Simulation summary

| Compound | Case | Theory | Remark | Hirshfeld atomic charge of Ta [e] | Hirshfeld atomic spin population of tantalum |
|---|---|---|---|---|---|
| gaseous TaO(OH)(OtBu)2⁻ | doublet, in loosely held pieces, anion of: bis(tert-butoxo)(hydroxo)oxotantalum | ωB97X-D3(BJ) | the ion is at best metastable | 0.71 | 0.01 |